Q: What does ωB97M-V//ωB97X-D3(BJ) give for the gas-phase dissociation GeBr⁺ → Ge⁺ + Br (remark: not checked against measurements)?
A: The energy of dissociation at 0 K is 3.83 eV.